Simulation summary

Task: estimate the HSE06 result for the Nb-O pair (Nb_Hf–O_i) in monoclinic hafnium oxide in P21/c, #14 (charge 0, spin 1/2, about C1 symmetry, nucleus: Hf with 8 O at 2.06 to 2.34 Å, 2.11 Å from the atom with the most spin) (remark: this charge is never the stable one; the isotropic part lacks core polarization).
Answer: ¹⁷⁷Hf Fermi contact hyperfine interaction -27.0 MHz and dipolar ¹⁷⁷Hf hyperfine coupling constant T (A∥ = a_iso + 2T) -0.61 MHz